HSE06 hybrid DFT gives a vacant Si site near the interface of SiO₂ on 4H-SiC(11̄00) (5.6 Å into the 4H-SiC from interface 2, at a site bonded to 4 C, Fermi level at the VBM of 4H-SiC, against Si) (remark: one site in one model; not checked against measurements) an E^f (q = -1) of 9.45 eV, an E^f (q = -2) of 11.93 eV, an E^f (q = -3) of 14.77 eV and an E^f (q = -4) of 18.13 eV.

r2SCAN+rVV10//rev-vdW-DF2 gives Al(N(CH₃)₂)2Cp adsorbed on Al-terminated Ni₂Al₃(101̄1) (remark: the same calculation in rev-vdW-DF2 missed its lab check; an adsorbate's ring lies on the surface, and has nearly left its metal) a formation energy relative to gas-phase Al(N(CH₃)₂)2Cp of -3.52 eV and a ΔE_f [Al(s), CH₄(g), NH₃(g), H₂(g) reference] of 6.93 eV.

HSE06 hybrid DFT predicts that interstitial-type O defect near the boundary of non-crystalline ZrO₂ on non-crystalline SiO₂ (0.6 Å into the amorphous ZrO2 from interface 1, bonded to 2 O at charge +2, bonded to 2 Si + 1 Zr at charge -2, Fermi level at the VBM of amorphous ZrO2, against O2 molecules) (remark: one site in one model; its depth differs with its charge; not checked against measurements) has an E^f (q = +2) of -0.77 eV.

RPBE//rev-vdW-DF2 predicts that CCCHC(C)O on Al/Cu-terminated η2-CuAl(001) (axis setting b < c < a) (remark: the same calculation in rev-vdW-DF2 missed its lab check; the surface itself rearranges) has a formation energy relative to CH₄(g), H₂O(g) and H₂(g) of 8.95 eV.

RPBE//rev-vdW-DF2 predicts that CHC(O)CHC(CH)O adsorbed on Ir(100) (remark: the same calculation in rev-vdW-DF2 missed its lab check) has a formation energy relative to CH₄(g), H₂O(g) and H₂(g) of 7.38 eV.

r2SCAN+rVV10//rev-vdW-DF2 predicts that Al(N(CH3)2)2 adsorbed on Al/Rh-terminated RhAl(110) precovered with 11.9 Al per nm² (1.01 nm² cell) (remark: the same calculation in rev-vdW-DF2 missed its lab check on clean surfaces) has a ΔE_f [Al(s), CH₄(g), NH₃(g), H₂(g) reference] of 1.65 eV and an adsorption energy difference from the bare surface (positive if weaker) of 0.40 eV.

r2SCAN meta-GGA predicts that oxygen at an interstitial site near the junction of monoclinic-phase HfO₂(001) and amorphous SiO₂ (2.2 Å into the monoclinic HfO2 from interface 1, bonded to 2 Hf + 1 O at charge +2, bonded to 2 Hf + 1 Si at charge -2, Fermi level at the VBM of monoclinic HfO2, against O2 molecules) (remark: one site in one model; the defect moves or rebonds away from this site; not checked against measurements) has an E^f (q = 0) of 1.21 eV.

r2SCAN meta-GGA predicts that H_i near the interfaces of the HfO₂/SiO₂/Si(110) stack (1.2 Å into the Si from interface 1, the upper (110) face of Si against SiO2, bonded to 1 O at charge +1, bonded to 1 Si at charge -1, Fermi level at the VBM of Si, against H2 molecules) (remark: one site in one model; its depth differs with its charge; not checked against measurements) has an E^f (q = +1) of 0.48 eV and an E^f (q = -1) of 1.54 eV.